Simulation summary

formula & space group & method & result \\
\hline
Ca2Pt3ZnAl4 & P-4m2 & r²SCAN & unscreened Drude plasma energy 5.06 eV; lowest bare plasma energy over all polarisations 3.46 eV; ħω of the lowest plasmon 14.11 eV; −Re(ε)/Im(ε) at a wavelength of 633 nm 1.0; total solar absorptance of an opaque surface 28 %; fraction of daylight transmitted by a 10-nm-thick film 32 % \\
TbN$_{3}$O$_{9}$ & P2$_{1}$/c & r²SCAN+rVV10 & elastic modulus c$_{46}$ -0.6 GPa \\
C$_{17}$H$_{8}$Br$_{2}$F$_{4}$O$_{2}$ & P$\bar{1}$ & r²SCAN+rVV10 & nearest-neighbour C–H distance 1.08 angstrom; nearest-neighbour C–O distance 1.23 angstrom; nearest-neighbour C–F distance 1.33 angstrom; shortest C–C bond length 1.35 angstrom; nearest-neighbour C–Br distance 1.87 angstrom \\
ordered Hf$_{0.5}$Zr$_{0.5}$NiPdIn & P$\bar{4}$m2 & r²SCAN & unscreened Drude plasma energy 4.25 eV; ħω of the lowest plasmon 13.30 eV; total solar absorptance of an opaque surface 46 %; fraction of daylight transmitted by a 10-nm-thick film 34 %; width of the photon-energy range with hyperbolic dispersion 0.00 eV; interband ε$_{2}$ averaged over 800–2500 nm 31 \\
Hg$_{2}$Sb$_{3}$I & C2/c & r²SCAN+rVV10 & enthalpy of formation -0.12 eV/atom \\
C7H8Br2 & P-1 & r²SCAN+rVV10 shifted to the HSE06 gap & principal refractive index at 589 nm (axis inclined 48° to c) 1.81; refractive index at 589 nm in a direction 33° from the b axis 1.83; principal refractive index at 589 nm (axis inclined 43° to c) 2.66 \\
Ag$_{2}$Hf & I4/mmm & r²SCAN & site-resolved magnetic moment (Hf) 0.19 μ_B \\
CoIrTe4 & P2/m & r²SCAN+rVV10 & electric field gradient (EFG) V$_{zz}$ at cobalt nuclei 2.38 ×10²¹ V/m²; (V$_{xx}$ − V$_{yy}$)/V$_{zz}$ at the Co site 0.30; Co quadrupolar coupling constant C$_{Q}$ (absolute value) 24.1 MHz; highest Co NQR frequency 5.13 MHz \\